* SiO2 on Si(001) (model 3), Si dangling bond (backed by three Si, a centre of the Pb family) with added CH3 near the interface, 0.9 Å into the Si from interface 1: DFT-r2SCAN (remark: one site in one model; its depth differs with its charge; this method missed its lab check) equilibrium C-H bond length, charge state 0 1.092 Å, C-H stretch harmonic vibrational frequency in the 0 charge state 3073 cm-1, anharmonic C-H stretch wavenumber, charge state 0 2954 cm-1, harmonic C-D bond-stretching wavenumber, charge state q = 0 2256 cm-1, ν_anh(C-D), charge 0 2192 cm-1